Calculated properties

Formula, Case, Method, Remark, Molecular ΔE_ads (negative for binding) [eV]
"SiOCH, modeled as methylated amorphous SiO2 with 2.8 Si-CH3 and 1.4 OH per nm²", "RuO4 adsorbed on a full inhibitor layer of butyltrihydroxysilane (bound by Si(nBu)(OH)3 → SiC4H11O3* + H*; 2.8 per nm²), 1.45 nm² cell", r2SCAN+rVV10, not checked against measurements; one patch of a glass that a learned potential made; the slab may have a lower form, -0.52